First-principles data

* PtPd2NiSi4 [Pm]: DFT (PBEsol) ΔE_f -0.63 eV/atom